DFT results

With rev-vdW-DF2//r2SCAN+rVV10, we obtain for the reaction [C5H4N]* + Ru(PhEt)(Et-chd) → [C5H4N]Ru(PhEt)* + Et-chd (Ru(PhEt)(Et-chd) = (1-ethyl-1,4-cyclohexadiene)(ethylbenzene)ruthenium) at a full inhibitor layer of pyridine (bound by pyridine → C5H4N* + ½ H2; 4.7 per nm²) on Cu (111), bare (1.48 nm² cell) (remark: not checked against measurements; a surface atom is drawn up, over an unknown barrier; from a constrained structure, not a true saddle) a ΔE‡ relative to the separated reactants of 2.98 eV and an activation energy E_a referenced to the adsorbed state of 3.58 eV.
With rev-vdW-DF2//r2SCAN+rVV10, we obtain for the reaction AlMe2(OiPr) → AlC4H10O* + CH3* (AlMe2(OiPr) = isopropoxodimethylaluminium) at a full inhibitor layer of butanethiol (bound by BuSH → C4H9S* + ½ H2; 6.1 per nm²) on W (110), bare (1.48 nm² cell) (remark: not checked against measurements; the inhibitors move aside, over an unknown barrier; the top may be a constrained point on the way into the layer) a ΔE‡ relative to the separated reactants of 3.34 eV and a ΔE‡ shift of the TS level by the inhibitor (inhibited − uninhibited, best site on each) of 5.90 eV.
With r2SCAN+rVV10, we obtain for the reaction [C4H9S]* + Ru(tmm)(CO)3 → [C4H9S]Ru(tmm)(CO)2* + CO (Ru(tmm)(CO)3 = tricarbonyl(trimethylenemethane)ruthenium) at a full inhibitor layer of butanethiol (bound by BuSH + OH* → C4H9S* + H2O; 5.7 per nm²), less one molecule per cell, on wz-CoO(0001) with 5.7 bridging OH nm⁻², as a model of the native oxide on cobalt (1.40 nm² cell) (remark: not checked against measurements; from a constrained structure, not a true saddle) a ΔE‡ relative to the separated reactants of 3.72 eV and an activation energy E_a referenced to the adsorbed state of 4.22 eV.
Calculations on the reaction O-H* + AlHMe2 → O-AlHMe* + CH4 (AlHMe2 = hydridodimethylaluminium) at a full inhibitor layer of (dimethylamino)trimethylsilane (bound by SiMe3(NMe2) + H* → SiC3H9* + C2H7N; 2.8 per nm²), less one molecule per cell, on a-SiO2 with a surface OH coverage of 4.1 per nm² (1.45 nm² cell) with HSE06-D3(BJ)//r2SCAN+rVV10 (remark: not checked against measurements; one patch of a glass that a learned potential made; the slab has a lower form) yield a ΔE‡ relative to the separated reactants of -0.26 eV, an activation energy E_a referenced to the adsorbed state of 0.72 eV, a ΔE‡ shift of the TS level by the inhibitor (inhibited − uninhibited, best site on each) of 0.69 eV, a reaction energy from the separated reactants to the adsorbed products of -2.57 eV and a reaction energy from the separated reactants to the separated products of -2.36 eV.
Calculations on the reaction [C4H9O3P]H* + HfCl4 → [C4H9O3P]HfCl3* + HCl at a full inhibitor layer of butylphosphonic acid (bound by BuPO3H2 + OH* → PC4H10O3* + H2O; 1.4 per nm²) on a-WO3 with 4.1 OH/nm² (W native oxide model) (1.46 nm² cell) with optB88-vdW//r2SCAN+rVV10 (remark: not checked against measurements; an unconfirmed saddle; one patch of a glass that a learned potential made) yield a ΔE‡ relative to the separated reactants of -0.75 eV and an activation energy E_a referenced to the adsorbed state of 0.47 eV.
With r2SCAN+rVV10, we obtain for the reaction Ru(tmm)(CO)3 → Ru(tmm)(CO)2* + CO* (Ru(tmm)(CO)3 = tricarbonyl(trimethylenemethane)ruthenium) at a full inhibitor layer of (tert-butyl)(dimethylamino)dimethylsilane (bound by SiMe2(tBu)(NMe2) → SiC8H20N* + ½ H2; 1.9 per nm²), less one molecule per cell, on bare Ru(0001) (1.57 nm² cell) (remark: not checked against measurements; an unconfirmed saddle) a ΔE‡ relative to the separated reactants of -3.72 eV and a ΔE‡ shift of the TS level by the inhibitor (inhibited − uninhibited, best site on each) of 0.21 eV.
Calculations on the reaction Ru(tmm)(CO)3 → Ru(tmm)(CO)2* + CO* (Ru(tmm)(CO)3 = tricarbonyl(trimethylenemethane)ruthenium) at a full inhibitor layer of aniline (bound by aniline → C6H6N* + H*; 3.6 per nm²) on adsorbate-free (111) surface of CoSi2 whose outermost trilayer is Si-Co-Si (1.10 nm² cell) with optB88-vdW//r2SCAN+rVV10 (remark: not checked against measurements; a structure isn't fully relaxed; from a constrained structure, not a true saddle; the true top may be higher) yield a ΔE‡ relative to the separated reactants of 1.58 eV, an activation energy E_a referenced to the adsorbed state of 2.36 eV and a ΔE‡ shift of the TS level by the inhibitor (inhibited − uninhibited, best site on each) of 2.99 eV.
With HSE06-D3(BJ)//r2SCAN+rVV10, we obtain for the reaction Ru(tmm)(CO)3 → Ru(tmm)(CO)2* + CO (Ru(tmm)(CO)3 = tricarbonyl(trimethylenemethane)ruthenium) on aminated monoclinic HfO2(001), with 3.8 bridging NH2 and 3.8 bridging OH per nm² (1.06 nm² cell) (remark: r2SCAN+rVV10 missed its lab check on barriers; a lower path may exist; the slab has a lower form) a ΔE‡ relative to the separated reactants of 0.92 eV.